{"formula": "rhombohedral Te", "sg": "No. 148", "case": "(11-20) face, terminated by Te over Te and Te, from the bulk band edges", "xc": "DFT-HSE06", "conduction band minimum below the vacuum level [eV]": 4.22, "experimental value": "Te (P3121): electron affinity 4.6 eV"}
{"formula": "hexagonal PdBaTe", "sg": "No. 194", "case": "(0001) face, terminated by half a layer of Ba over PdTe, from the bulk band edges", "xc": "r²SCAN+rVV10", "remark": "The ionisation energy lies outside the usual range, so it may be wrong", "conduction band minimum below the vacuum level [eV]": 1.28}
{"formula": "CuGa2AsSe2", "sg": "I-4m2", "case": "(001) surface, ending in half a plane of Cu over Se, from the bulk band edges", "xc": "DFT-r2SCAN", "conduction band minimum below the vacuum level [eV]": 4.52}
{"formula": "Ga12SrO19 magnetoplumbite", "case": "(10-10) face, terminated by Sr (out of SrGa6O2) over O, half a layer of O, Ga6O2 (out of SrGa6O2) and 2 O, from the bulk band edges", "xc": "DFT-HSE06", "conduction band minimum below the vacuum level [eV]": 3.61}
{"formula": "rhombohedral IrZnF6", "sg": "No. 148", "case": "(0001) face, terminated by half a layer of Zn over 3 F, from the bulk band edges", "xc": "DFT-HSE06", "conduction band minimum below the vacuum level [eV]": 7.92}
{"formula": "trigonal Na2BaMgP2O8", "sg": "No. 147", "case": "(0001) face, terminated by half a layer of Ba over O, from the bulk band edges", "xc": "DFT-r2SCAN", "conduction band minimum below the vacuum level [eV]": -0.54}
{"formula": "Ba3ZnTiWO9", "sg": "P63mc", "case": "(11-20) surface, ending in 2 O over O, from the bulk band edges", "xc": "DFT-r2SCAN", "conduction band minimum below the vacuum level [eV]": 2.85}
{"formula": "orthorhombic CuLaBaO3", "sg": "No. 63", "case": "(100) face, terminated by CuLaBaO3 over CuLaBaO3, from the bulk band edges", "xc": "DFT-HSE06", "conduction band minimum below the vacuum level [eV]": 0.56}
{"formula": "NaNd2IrO6", "sg": "P21/c", "case": "(11-3) surface, ending in O over 2 O, from the bulk band edges", "xc": "DFT-r2SCAN", "remark": "4f levels left out", "conduction band minimum below the vacuum level [eV]": 4.18}
{"formula": "pyrite-type ZnSe2", "case": "(210) face, terminated by half a layer of Zn over Se, from the bulk band edges", "xc": "DFT-r2SCAN", "conduction band minimum below the vacuum level [eV]": 4.20}
{"formula": "Ge4TeSe3", "sg": "Pmn21", "case": "(100) surface, ending in Ge2Se2 over Ge2TeSe, from the bulk band edges", "xc": "r²SCAN+rVV10", "conduction band minimum below the vacuum level [eV]": 3.87}
{"formula": "monoclinic TaFeO4", "sg": "No. 13", "case": "(010) face, terminated by 2 O over Fe, from the bulk band edges", "xc": "r²SCAN+U", "conduction band minimum below the vacuum level [eV]": 4.65}